Relaxed structures from a DFT study of an ordered monolayer of the alcohol C18H38O (R-OH → RO* + ½ H2, R = octadecyl) on bare NiAl(110)

They can include metastable forms, forms that only their symmetry keeps from distorting, and reference structures, such as a clean host or a free molecule. Many lattices were held, and may come from another functional. Learned potentials proposed many of the starting structures, and made any amorphous part.

A slab (8 Al, 18 C, 37 H, 8 Ni and 1 O atoms), relaxed in rev-vdW-DF2 with the first 8 atoms held:
72
Lattice="5.7149 0 0 0 4.0411 0 0 0 48" pbc="T T F"
Al 1.429 0 1
Al 4.286 0 1
Ni 0 2.021 1
Ni 2.857 2.021 1
Ni 0 0 3.021
Ni 2.857 0 3.021
Al 1.429 2.021 3.021
Al 4.286 2.021 3.021
Al 1.436 0.014 5.025
Al 4.279 0.014 5.026
Ni 2.858 2.028 5.025
Ni 5.712 2.04 5.137
Ni 0.003 0.005 6.869
Ni 2.858 0.01 6.963
Al 1.45 2.035 7.292
Al 4.255 2.036 7.302
O 5.698 1.658 8.578
H 1.725 0.046 9.804
H 4.94 0.32 9.973
C 5.627 1.188 9.95
H 1.956 1.696 10.389
C 1.289 0.815 10.472
H 5.176 1.994 10.563
H 3.12 3.239 11.741
C 1.274 0.313 11.915
H 0.617 3.467 11.997
H 3.329 0.849 12.333
C 2.676 3.999 12.416
H 0.83 1.081 12.58
H 4.565 2.384 13.663
H 2.062 2.585 13.938
C 2.708 3.48 13.853
C 4.117 3.139 14.341
H 4.761 4.036 14.257
H 2.261 0.197 14.527
H 0.303 1.522 15.58
C 4.16 2.616 15.777
H 3.516 1.72 15.862
H 0.499 3.175 16.173
C 5.571 2.277 16.258
H 3.713 3.371 16.454
H 1.758 0.659 17.501
C 5.616 1.755 17.694
H 4.971 0.859 17.781
H 1.955 2.311 18.093
C 1.311 1.415 18.177
H 5.17 2.511 18.372
H 3.208 3.835 19.424
C 1.353 0.894 19.614
H 0.707 4.04 19.7
H 3.408 1.446 20.014
C 2.762 0.551 20.099
H 0.907 1.65 20.29
H 4.653 2.968 21.357
C 2.799 0.032 21.536
H 2.151 3.18 21.622
H 4.854 0.581 21.943
C 4.206 3.729 22.028
H 2.353 0.791 22.21
H 0.364 2.093 23.306
C 4.234 3.213 23.467
H 3.581 2.324 23.55
H 0.577 3.75 23.876
C 5.635 2.864 23.967
H 3.787 3.976 24.135
H 1.799 1.225 25.25
C 5.658 2.361 25.412
H 4.992 1.483 25.499
C 1.346 1.996 25.896
H 2.014 2.872 25.879
H 5.226 3.135 26.073
H 1.333 1.603 26.925

A slab (8 Al, 18 C, 37 H, 8 Ni and 1 O atoms), relaxed in rev-vdW-DF2 with the first 8 atoms held:
72
Lattice="-2.8575 4.0411 0 -2.8575 -4.0411 0 0 0 48" pbc="T T F"
Ni -2.857 -2.02 1
Al -4.286 0 1
Al -1.429 0 1
Ni -2.857 2.021 1
Al -1.429 -2.021 3.021
Ni -2.857 0 3.021
Ni 0 0 3.021
Al -1.429 2.021 3.021
Al -4.279 -0.013 5.034
Al -1.437 -0.016 5.037
Ni -2.857 2.007 5.016
Ni -2.859 -2.035 5.136
Ni -2.856 3.974 6.917
Ni -2.864 0.056 6.982
Al -4.272 2.006 7.249
Al -1.44 1.995 7.248
O -2.844 -1.676 8.53
H -4.725 -0.368 9.813
C -2.789 -1.285 9.924
H -2.183 -0.361 9.989
H -2.257 -2.08 10.482
C -4.182 -1.06 10.487
H -1.888 2.026 10.463
H -0.457 0.298 11.794
C -4.162 -0.498 11.908
H -3.638 0.479 11.906
H -3.216 2.739 12.533
C -2.709 3.724 12.488
H -3.57 -1.157 12.573
H -1.881 1.091 13.748
H -2.216 -2.73 13.822
C -2.717 -3.718 13.874
H -1.758 -0.489 14.526
C -1.264 0.5 14.453
H -4.963 -0.285 14.568
H -3.642 -1.876 15.748
H -3.301 1.93 15.696
C -1.275 1.174 15.824
C -2.678 1.348 16.404
H -3.167 0.357 16.487
H -0.654 0.587 16.529
H -1.858 -1.254 17.645
H -2.202 3.024 17.686
C -2.689 2.032 17.77
H -4.58 1.215 18.438
C -4.092 2.207 18.352
H -2.066 1.452 18.478
H -3.267 -0.389 19.602
H -0.752 -0.158 19.631
C -1.241 -1.149 19.718
C -2.64 -0.971 20.306
H -3.13 -1.962 20.394
H -3.473 2.312 20.424
H -4.662 0.482 21.571
H -2.145 0.702 21.584
C -2.638 -0.287 21.672
C -4.034 -0.105 22.269
H -4.527 -1.094 22.356
H -2.011 -0.871 22.374
H -3.527 1.563 23.549
H -3.184 -2.694 23.563
C -4.019 0.573 23.638
C -2.551 -3.289 24.25
H -0.188 -0.236 24.333
H -3.385 -0.013 24.33
H -2.032 -1.633 25.537
C -2.527 -2.619 25.625
H -1.715 2.185 25.564
C -3.921 -2.447 26.229
H -4.751 0.826 26.309
H -1.551 0.616 26.383
H -3.883 -1.936 27.204

A slab (8 Al, 18 C, 37 H, 8 Ni and 1 O atoms), relaxed in rev-vdW-DF2 with the first 8 atoms held:
72
Lattice="-2.8575 4.0411 0 -2.8575 -4.0411 0 0 0 48" pbc="T T F"
Ni -2.857 -2.02 1
Al -4.286 0 1
Al -1.429 0 1
Ni -2.857 2.021 1
Al -1.429 -2.021 3.021
Ni -2.857 0 3.021
Ni 0 0 3.021
Al -1.429 2.021 3.021
Al -4.278 -0.016 5.034
Al -1.437 -0.018 5.035
Ni -2.857 2.003 5.01
Ni -2.858 -2.037 5.138
Ni -2.856 3.969 6.912
Ni -2.859 0.059 6.975
Al -4.274 2.004 7.254
Al -1.434 1.998 7.255
O -2.843 -1.692 8.544
H -4.729 -0.389 9.848
C -2.785 -1.294 9.936
H -2.19 -0.362 9.995
H -2.24 -2.08 10.495
C -4.177 -1.086 10.509
H -1.874 1.997 10.479
C -4.147 -0.541 11.937
H -0.426 0.3 11.859
H -3.609 0.429 11.947
H -3.215 2.716 12.547
C -2.687 3.691 12.529
H -3.56 -1.217 12.591
H -2.152 -2.817 13.912
C -5.532 0.246 13.936
H -1.824 1.059 13.85
C -1.214 0.433 14.532
H -1.728 -0.548 14.579
H -4.929 -0.398 14.606
H -3.218 1.85 15.831
H -3.551 -1.992 15.873
C -1.201 1.065 15.924
C -2.597 1.247 16.522
H -3.097 0.26 16.59
H -0.585 0.447 16.605
H -1.752 -1.365 17.804
H -2.09 2.893 17.831
C -2.587 1.905 17.901
C -3.983 2.084 18.5
H -4.478 1.095 18.579
H -1.964 1.305 18.593
H -3.142 -0.522 19.774
H -0.623 -0.298 19.793
C -1.117 -1.287 19.873
C -2.512 -1.11 20.471
H -3.003 -2.1 20.555
H -3.347 2.163 20.568
H -4.53 0.329 21.746
C -2.505 -0.434 21.842
H -2.013 0.556 21.759
C -3.9 -0.259 22.442
H -4.39 -1.249 22.525
H -1.876 -1.022 22.538
H -3.058 -2.865 23.735
H -3.401 1.407 23.729
C -3.888 0.415 23.813
C -5.279 0.585 24.423
H -3.253 -0.171 24.505
H -2.911 3.635 24.503
H -1.923 -1.797 25.712
H -1.603 1.993 25.738
C -2.407 -2.789 25.798
C -3.802 -2.633 26.403
H -4.624 0.663 26.481
H -1.421 0.425 26.555
H -3.77 -2.123 27.378

A slab (20 Al, 36 C, 74 H, 20 Ni and 2 O atoms), relaxed in rev-vdW-DF2 with the first 20 atoms held:
152
Lattice="2.8575 8.0821 0 -5.7149 4.0411 0 0 0 48" pbc="T T F"
Ni -2.857 2.021 1
Ni 0 2.021 1
Al -4.286 4.041 1
Al -1.429 4.041 1
Al 1.429 4.041 1
Ni -2.857 6.062 1
Ni 0 6.062 1
Al -1.429 8.082 1
Al 1.429 8.082 1
Ni -2.858 10.103 1
Ni 0 0 3.021
Al -1.429 2.021 3.021
Ni -2.857 4.041 3.021
Ni 0 4.041 3.021
Al -4.286 6.062 3.021
Al -1.429 6.062 3.021
Al 1.429 6.062 3.021
Ni -2.857 8.082 3.021
Ni 0 8.082 3.021
Al -1.429 10.103 3.021
Ni -0.007 2.03 5.009
Al 1.424 4.04 5.015
Al -4.286 4.051 5.042
Ni 0.006 6.06 5.03
Al -1.41 8.093 5.029
Al 1.415 8.088 5.028
Ni -2.852 2.04 5.059
Al -1.426 4.048 5.06
Ni -2.848 6.047 5.127
Ni -2.873 10.118 5.142
Ni -0.024 0.062 6.915
Ni -2.856 8.055 6.857
Ni -2.878 3.942 6.978
Ni 0.046 4.061 6.966
Ni 0.012 8.068 6.987
Al -1.409 2.008 7.191
Al -4.306 6.079 7.261
Al -1.406 6.058 7.266
Al 1.423 6.068 7.339
Al -1.439 10.074 7.274
O -2.888 5.549 8.51
O -2.838 9.947 8.625
H -1.927 3.346 9.555
H -1.517 7.99 9.725
C -2.964 5.168 9.917
H -0.873 4.675 10.016
C -2.83 9.644 10.043
H -3.958 4.708 10.079
H -0.685 9.474 10.176
C -1.847 4.202 10.254
H -3.741 9.054 10.266
C -1.58 8.862 10.405
H -2.907 6.094 10.52
H -2.898 10.599 10.602
H -0.839 1.839 11.14
H -0.385 6.616 11.348
H 0.258 3.142 11.6
C -1.837 3.677 11.686
H 0.609 7.993 11.828
C -0.705 2.662 11.871
H -2.807 3.199 11.922
C -1.521 8.382 11.853
C -0.325 7.451 12.075
H -2.457 7.846 12.111
H -1.718 4.508 12.409
H -1.465 9.243 12.547
H -5.316 4.293 12.702
H 0.802 5.065 12.928
H -4.218 5.604 13.153
C -0.602 2.084 13.279
C -5.176 5.118 13.43
H 1.878 6.385 13.401
C -0.229 6.882 13.488
H -1.559 1.598 13.551
C 0.921 5.889 13.659
H -1.185 6.386 13.752
H -0.463 2.906 14.009
H -0.112 7.71 14.216
H -1.185 10.795 14.289
H -3.677 7.52 14.517
H -2.96 4.035 14.742
C -5.065 4.54 14.84
C -3.918 3.545 15.011
H -2.598 8.837 14.99
C 1.015 5.306 15.069
H 2.552 8.09 15.111
C -3.558 8.347 15.246
H 0.054 4.818 15.329
H -4.939 5.369 15.565
H 1.136 6.131 15.799
H 0.073 9.237 15.886
H -2.436 5.946 16.123
H -1.712 2.48 16.347
C -3.819 2.977 16.426
C -2.67 1.987 16.609
H -1.366 7.273 16.59
C -3.472 7.771 16.659
H -1.917 10.565 16.69
C -2.324 6.779 16.846
H -4.432 7.28 16.916
H -3.704 3.81 17.147
H -3.359 8.601 17.384
H 1.305 7.673 17.481
H -1.204 4.386 17.73
H -0.474 0.91 17.948
C 0.278 9.498 18.023
H -0.134 5.711 18.197
C 1.423 8.503 18.206
C -2.239 6.211 18.262
H -0.68 9.008 18.283
C -1.093 5.218 18.453
H -3.199 5.722 18.522
H -2.462 2.247 18.747
H -2.125 7.045 18.984
H -3.171 10.146 19.089
H 0.024 2.824 19.342
H -2.101 11.475 19.549
C 1.508 7.93 19.621
H 1.094 4.152 19.803
C -3.058 10.981 19.81
C -1.01 4.652 19.87
H 0.55 7.436 19.874
C 0.137 3.659 20.062
H -1.97 4.163 20.127
H 1.618 8.761 20.345
H -0.897 5.486 20.591
H -1.892 8.61 20.719
H -4.444 5.317 20.951
H -0.853 9.967 21.165
C -2.969 10.419 21.229
H -3.383 6.651 21.413
C -1.8 9.456 21.43
C 0.225 3.097 21.481
H 1.798 5.864 21.481
H -0.732 2.601 21.74
C -4.338 6.152 21.671
H -2.88 11.256 21.947
H 0.334 3.932 22.2
H -0.538 7.126 22.364
H -3.152 3.772 22.571
H 0.448 8.52 22.855
C -1.698 8.91 22.854
H -2.115 5.124 23.072
C -4.246 5.588 23.089
C -0.497 7.987 23.053
H -2.631 8.37 23.103
C -3.076 4.622 23.27
H -5.196 5.08 23.341
H -1.638 9.756 23.563
H -4.151 6.424 23.808
H -0.45 7.592 24.08
H -3.037 4.214 24.292

A slab (20 Al, 36 C, 74 H, 20 Ni and 2 O atoms), relaxed in rev-vdW-DF2 with the first 20 atoms held:
152
Lattice="-8.5724 8.0821 0 -2.8575 -4.0411 0 0 0 48" pbc="T T F"
Ni -2.857 -2.02 1
Al -4.286 0 1
Al -1.429 0 1
Ni -8.572 2.021 1
Ni -5.715 2.021 1
Ni -2.858 2.021 1
Al -10.001 4.041 1
Al -7.144 4.041 1
Al -4.286 4.041 1
Ni -8.572 6.062 1
Al -4.286 -2.021 3.021
Al -1.429 -2.021 3.021
Ni -5.715 0 3.021
Ni -2.857 0 3.021
Ni 0 0 3.021
Al -7.144 2.021 3.021
Al -4.286 2.021 3.021
Ni -8.572 4.041 3.021
Ni -5.715 4.041 3.021
Al -7.144 6.062 3.021
Al -1.423 0.003 5.044
Ni -5.712 2.022 5.037
Ni -2.855 2.02 5.039
Al -10.005 4.038 5.023
Ni -8.576 6.056 4.986
Ni -2.837 -2.012 5.146
Al -4.28 0.001 5.064
Ni -8.582 2.012 5.138
Al -7.143 4.034 5.05
Al -4.289 4.041 5.057
Ni -8.606 4.08 6.929
Ni -8.557 8.026 6.938
Ni -5.722 0.001 6.973
Ni -2.797 0.089 6.985
Ni -5.749 3.941 6.993
Al -4.277 -1.996 7.233
Al -4.283 2.021 7.199
Al -7.18 6.062 7.225
Al -7.149 1.991 7.266
Al -9.982 6.043 7.298
O -2.881 -1.6 8.53
O -8.618 1.564 8.486
H -4.572 -0.037 9.632
H -10.091 3.013 9.879
C -5.933 5.366 9.912
C -2.988 -1.431 9.974
H -6.644 4.525 10.012
H -3.046 0.723 10.082
C -3.707 -0.135 10.316
H -7.818 1.002 10.326
H -3.544 -2.304 10.364
H -1.965 -1.461 10.394
C -9.34 2.581 10.57
H -8.543 3.344 10.652
H -5.596 1.512 11.188
H -8.601 7.941 11.517
C -4.216 -0.053 11.754
H -7.878 5.562 11.841
H -4.936 -0.878 11.925
C -7.161 6.402 11.924
C -4.912 1.285 12.03
H -4.16 2.099 12.03
C -10.771 3.625 12.341
H -10.054 4.468 12.422
H -3.396 -0.21 12.482
H -9.287 2.068 12.701
H -7.014 2.931 12.755
H -1.533 1.037 13.061
H -6.471 0.51 13.305
C -5.702 1.308 13.338
H -9.444 6.728 13.549
C -6.385 2.646 13.623
C -8.72 7.563 13.632
H -5.618 3.441 13.712
C -0.897 0.779 13.932
H -3.024 -2.433 14.02
H -5.037 1.047 14.184
H -8.563 4.25 14.333
H -8.055 7.308 14.479
H -3.103 2.32 14.574
H -8.011 1.829 14.792
C -7.244 2.623 14.889
H -2.507 -0.081 15.093
C -1.762 0.735 15.188
C -7.935 3.952 15.197
H -7.171 4.749 15.301
C -2.486 2.054 15.455
H -4.596 -1.174 15.551
H -6.618 2.327 15.752
H -10.139 5.509 15.896
H -1.137 0.472 16.062
H -4.686 3.635 16.102
H -9.548 3.098 16.361
C -8.796 3.907 16.46
H -4.12 1.222 16.602
C -3.364 2.027 16.703
C -9.512 5.224 16.763
H -8.762 6.033 16.87
C -4.072 3.352 16.979
H -6.173 0.114 17.086
H -8.167 3.622 17.325
H -3.152 -1.315 17.442
H -2.749 1.75 17.581
H -6.258 4.945 17.66
H -11.126 4.358 17.918
C -10.38 5.172 18.021
H -5.713 2.52 18.116
C -4.95 3.316 18.229
C -2.53 -1.596 18.315
H -1.783 -0.784 18.425
C -5.645 4.642 18.53
H -7.739 1.396 18.65
H -9.754 4.893 18.891
H -4.741 -0.039 18.991
H -4.334 3.017 19.1
H -7.829 6.226 19.229
H -4.158 -2.454 19.454
C -3.407 -1.647 19.566
H -7.285 3.795 19.658
C -6.522 4.59 19.781
C -4.121 -0.328 19.863
H -3.368 0.477 19.977
C -7.218 5.913 20.098
H -9.314 2.665 20.228
H -2.788 -1.934 20.438
H -6.338 1.227 20.563
H -5.906 4.281 20.648
H -0.805 -0.573 20.795
H -5.753 -1.181 20.998
C -4.996 -0.381 21.115
H -8.87 5.062 21.206
C -8.102 5.849 21.344
C -5.703 0.938 21.424
H -4.949 1.744 21.525
C -8.789 7.174 21.672
H -10.878 3.913 21.835
H -4.378 -0.678 21.983
H -7.929 2.491 22.139
H -7.492 5.527 22.21
H -2.395 0.714 22.358
H -4.438 4.108 22.594
H -1.899 -1.758 22.726
C -6.557 0.885 22.691
C -1.13 -0.981 22.896
C -7.28 2.2 22.982
H -6.561 3.021 23.141
C -1.807 0.352 23.217
H -3.917 -2.913 23.453
H -5.915 0.613 23.55
H -9.115 6.76 23.769
H -7.91 2.129 23.882
H -2.486 0.269 24.08

A slab (20 Al, 36 C, 74 H, 20 Ni and 2 O atoms), relaxed in rev-vdW-DF2 with the first 20 atoms held:
152
Lattice="2.8575 8.0821 0 -5.7149 4.0411 0 0 0 48" pbc="T T F"
Ni -2.857 2.021 1
Ni 0 2.021 1
Al -4.286 4.041 1
Al -1.429 4.041 1
Al 1.429 4.041 1
Ni -2.857 6.062 1
Ni 0 6.062 1
Al -1.429 8.082 1
Al 1.429 8.082 1
Ni -2.858 10.103 1
Ni 0 0 3.021
Al -1.429 2.021 3.021
Ni -2.857 4.041 3.021
Ni 0 4.041 3.021
Al -4.286 6.062 3.021
Al -1.429 6.062 3.021
Al 1.429 6.062 3.021
Ni -2.857 8.082 3.021
Ni 0 8.082 3.021
Al -1.429 10.103 3.021
Al -4.279 4.038 5.03
Al -1.401 8.072 5.018
Al 1.421 8.072 5.007
Ni -0.006 10.099 5.001
Ni 0.002 2.032 5.079
Al -1.431 4.038 5.068
Al 1.416 4.032 5.103
Ni 0.01 6.026 5.052
Ni -2.867 6.074 5.086
Ni -2.862 10.092 5.111
Ni -0.026 0.036 6.889
Ni -2.726 7.996 6.912
Ni -2.894 4.005 6.993
Ni 0.031 8.054 6.963
Ni -0.083 4.036 7.072
Al -1.513 1.979 7.151
Al -1.404 6.011 7.186
Al 1.426 6.075 7.238
Al -1.434 10.118 7.242
Al -4.269 5.999 7.252
O -2.899 9.587 8.469
O 0.912 2.925 8.698
H -1.786 7.552 9.596
H -4.165 4.59 9.669
H -0.517 1.904 9.856
C -2.897 9.335 9.911
C 0.484 2.38 9.958
H -0.782 8.933 10.02
H -3.864 8.867 10.16
C -1.736 8.429 10.271
C -4.196 5.405 10.421
H -3.201 5.885 10.37
H -2.833 10.317 10.416
H 0.375 3.215 10.679
H -0.681 6.111 11.183
H -3.327 2.965 11.313
H 0.4 7.419 11.669
C -1.702 7.94 11.717
C -4.379 4.79 11.805
H -5.368 4.297 11.888
H -2.286 4.271 11.87
C -0.564 6.933 11.919
H -2.667 7.464 11.976
C -3.259 3.777 12.064
H -1.582 8.79 12.416
H -4.362 5.578 12.585
H 0.543 4.527 12.76
H 0.725 9.474 12.899
H 1.618 5.845 13.244
C -0.488 6.344 13.327
H -1.113 2.734 13.427
C -3.23 3.172 13.464
C 0.66 5.348 13.497
H -1.447 5.844 13.569
C -2.061 2.203 13.651
H -1.328 10.734 13.674
H -0.38 7.161 14.066
H -3.159 3.982 14.217
H -3.892 7.002 14.343
H 1.976 7.9 14.481
H -2.849 8.336 14.844
C 0.749 4.756 14.903
H 0.14 1.162 15.001
C -1.98 1.596 15.05
H -0.201 4.24 15.145
C -3.802 7.822 15.083
C -0.807 0.633 15.228
H -0.071 9.152 15.28
H 0.841 5.576 15.642
H -1.903 2.409 15.798
H -2.638 5.437 15.935
H -2.494 10.369 16.084
H -1.602 6.775 16.441
C -3.721 7.228 16.49
H -4.326 3.632 16.592
C 2.129 8.115 16.632
C -2.554 6.258 16.675
H -4.671 6.709 16.724
C -2.418 11.191 16.822
H 1.178 7.594 16.863
H -3.637 8.049 17.229
H -0.651 0.853 17.375
H -1.392 3.873 17.529
H -1.257 8.808 17.69
H -0.357 5.212 18.038
C -2.476 5.664 18.081
H -0.226 10.152 18.191
C -2.343 10.601 18.231
C -1.31 4.694 18.27
H -3.426 5.143 18.314
C -1.176 9.633 18.425
H -3.295 10.084 18.466
H -2.395 6.483 18.822
H -2.262 11.425 18.969
H -0.149 2.31 19.131
H -0.021 7.25 19.306
H 0.883 3.651 19.636
C -1.235 4.102 19.676
H 1.013 8.594 19.797
C -1.102 9.049 19.837
C -0.069 3.133 19.869
H -2.186 3.583 19.907
C 0.062 8.079 20.036
H -2.056 8.536 20.072
H -1.155 4.923 20.415
H -1.02 9.876 20.57
H -4.6 4.8 20.751
H 1.226 5.705 20.92
H -3.584 6.162 21.23
C 0.009 2.545 21.279
H 2.258 7.053 21.409
H -0.936 2.015 21.509
C -4.527 5.634 21.477
C 0.141 7.503 21.451
C 1.308 6.535 21.649
H -0.81 6.987 21.691
H 0.079 3.369 22.015
H 0.224 8.332 22.181
H -3.262 3.293 22.378
H -3.2 8.204 22.538
H -2.282 4.681 22.893
C -4.429 5.065 22.893
C -3.225 4.142 23.081
H -5.361 4.52 23.132
C 1.39 5.958 23.063
H -2.187 9.562 23.072
C -3.145 9.045 23.249
H 0.443 5.433 23.295
H -4.372 5.901 23.615
H 1.461 6.787 23.792
H -3.18 3.731 24.102
H -3.116 8.624 24.266
